Calculated properties

Task: estimate the transition-state theory on RPBE-D3(0) on r²SCAN+rVV10 geometries result for a single CH₄ molecule on a free-standing h-BN monolayer with a pore formed by removing one six-membered ring and passivating each of the 6 edge atoms with one H (remark: not checked against measurements; rough, by a factor of ten or more; no tunnelling).
Answer: per-pore rate of crossing the membrane barrier as log₁₀(r/s⁻¹), from the free gas at 25 °C and 1 bar -25.2 and per-pore rate of crossing the membrane barrier as log₁₀(r/s⁻¹), from the free gas at 400 °C and 1 bar -8.3

Task: estimate the transition-state theory on RPBE-D3(0) on r²SCAN+rVV10 geometries result for one H2O molecule on free-standing graphene with a six-atom hole (one ring) whose 6 rim atoms each carry one H (remark: not checked against measurements; rough, by a factor of ten or more; no tunnelling).
Answer: per-pore rate of crossing the membrane barrier as log₁₀(r/s⁻¹), from the free gas at 25 °C and 1 bar -12.1 and per-pore rate of crossing the membrane barrier as log₁₀(r/s⁻¹), from the free gas at 400 °C and 1 bar -2.6

Task: estimate the transition-state theory on r²SCAN+rVV10 result for a single N₂ molecule interacting with a perfect freestanding hexagonal SiO₂ bilayer (remark: not checked against measurements; rough, by a factor of ten or more; no tunnelling).
Answer: per-pore rate of crossing the membrane barrier as log₁₀(r/s⁻¹), from the free gas at 25 °C and 1 bar -7.5, common logarithm of the kinetic prefactor in s⁻¹ for transmission through one opening from gas at 1 bar and 25 °C 4.0, per-pore rate of crossing the membrane barrier as log₁₀(r/s⁻¹), from the free gas at 400 °C and 1 bar -0.5 and common logarithm of the kinetic prefactor in s⁻¹ for transmission through one opening from gas at 1 bar and 400 °C 4.6

Task: estimate the transition-state theory on r²SCAN+rVV10 result for one Kr atom on free-standing graphene with a six-atom hole (one ring) whose 6 rim atoms each carry one H (remark: not checked against measurements; rough, by a factor of ten or more; no tunnelling).
Answer: per-pore rate of crossing the membrane barrier as log₁₀(r/s⁻¹), from the free gas at 25 °C and 1 bar -44.7, common logarithm of the kinetic prefactor in s⁻¹ for transmission through one opening from gas at 1 bar and 25 °C 5.4, per-pore rate of crossing the membrane barrier as log₁₀(r/s⁻¹), from the free gas at 400 °C and 1 bar -16.6 and common logarithm of the kinetic prefactor in s⁻¹ for transmission through one opening from gas at 1 bar and 400 °C 5.6

Q: What does transition-state theory on r²SCAN+rVV10 give for one He atom on free-standing graphene with a single C vacancy (remark: not checked against measurements; assumes that the spin changes freely; rough, by a factor of ten or more; no tunnelling)?
A: The per-pore rate of crossing the membrane barrier as log₁₀(r/s⁻¹), from the free gas at 25 °C and 1 bar is -55.3, the common logarithm of the kinetic prefactor in s⁻¹ for transmission through one opening from gas at 1 bar and 25 °C is 4.9, the per-pore rate of crossing the membrane barrier as log₁₀(r/s⁻¹), from the free gas at 400 °C and 1 bar is -20.8 and the common logarithm of the kinetic prefactor in s⁻¹ for transmission through one opening from gas at 1 bar and 400 °C is 5.8.